At the r²SCAN+D3(BJ) level, a sheet of Nb3Br8 (P-3m1) (2 layers) shows a density of states within about 0.2 eV of the Fermi level of 0.491 states/eV per atom.
According to DFT-PBEsol, a Cu_{i}^{×} center in CdTiTeO6 (P312) (27-atom cell) has a calculated widest gap near the Fermi level of 0.372 eV and a calculated gap between filled and empty levels of 0.000 eV.
At the DFT (LDA) level, an atomically thin sheet of hafnium tungstate (HfW2O8) (P-3m1) (3 layers) shows a calculated band gap of 3.6 eV.
According to DFT-PBEsol, Zr3In intermetallic (P63/mmc) has a bulk modulus of 105 GPa.